Calculated properties

When MoO2Cl2 adsorbed on a full inhibitor layer of hexamethyldisilazane (bound by SiMe3(NHSiMe3) + H* → SiC3H9* + SiC3H11N; 2.8 per nm²), less one molecule per cell, on a-SiO$_{2}$ slab with 4.1 surface OH per nm² (1.45 nm² surface unit cell) is calculated with r2SCAN+rVV10 (remark: one patch of a glass that a learned potential made; the slab has a lower form), the minimum Mo(molecule)–O(surface) distance is 3.38 angstrom, the elevation of the precursor's Mo above the highest non-hydrogen atom of the undisturbed layer is 0.0 angstrom and the net charge of the adsorbed molecule by Bader charge analysis is -0.01 e.